Formula & Space group & Method & Result & experiment \\
\hline
TiCu4Sn & F-43m, no. 216 & r2SCAN+rVV10 & density ρ 8.41 g/cm³; decomposition energy ΔEd (compound minus competing phases) 90 meV/atom; cohesive energy 4.20 eV/atom; DOS at the Fermi level 0.40 per eV per atom & - \\
CaRhIn5 & P4/mmm, no. 123 & r2SCAN meta-GGA & density ρ 7.32 g/cm³; decomposition energy ΔEd (compound minus competing phases) 10 meV/atom; cohesive energy 3.26 eV/atom; DOS at the Fermi level 0.33 per eV per atom & - \\
ScWO4 & Cmmm & r2SCAN+U & density ρ 6.93 g/cm³; decomposition energy ΔEd (compound minus competing phases) -14 meV/atom & - \\
LuAgTe2 & P-421m, no. 113 & r2SCAN+rVV10 & density ρ 7.96 g/cm³; decomposition energy ΔEd (compound minus competing phases) 5 meV/atom; cohesive energy 4.19 eV/atom & LuAgTe2 (trigonal, CuScS2 type, P3m1): density = 8.06 g/cm³ (X-ray) \\
KSnO2F & P4/mmm, no. 123 & r2SCAN meta-GGA & density ρ 5.04 g/cm³; decomposition energy ΔEd (compound minus competing phases) 173 meV/atom; cohesive energy 4.25 eV/atom & - \\
Mn5Si3-type Ti5Si3 & - & r2SCAN meta-GGA & density ρ 4.38 g/cm³; decomposition energy ΔEd (compound minus competing phases) -37 meV/atom; cohesive energy 5.48 eV/atom; DOS at the Fermi level 0.49 per eV per atom & density = 4.32 g/cm³ (hexagonal, X-ray density) \\
YPt2Cd & Fm-3m, no. 225 & r2SCAN meta-GGA & density ρ 12.82 g/cm³; decomposition energy ΔEd (compound minus competing phases) 52 meV/atom; cohesive energy 5.03 eV/atom; DOS at the Fermi level 0.41 per eV per atom & - \\
CaGeP2S6 & Pc, no. 7 & r2SCAN meta-GGA & density ρ 2.72 g/cm³; decomposition energy ΔEd (compound minus competing phases) 30 meV/atom; cohesive energy 3.80 eV/atom & - \\